HSE06 on r2SCAN geometries predicts that slip by 1/2[1-10] on the (111) plane in GaAs (F-43m, no. 216) (glide-type plane, not shuffle) (remark: not checked against measurements) has a γ_usf with in-plane atomic positions held fixed and relaxation along the plane normal of 3698 mJ/m².
HSE06 on r2SCAN geometries gives slip by 1/2[1-10] on the (111) plane in SiC (F-43m, no. 216) (on the shuffle plane, hole density nh = 2×10²⁰ /cm³ (free carriers)) (remark: not checked against measurements) a γ_usf with in-plane atomic positions held fixed and relaxation along the plane normal of 4202 mJ/m².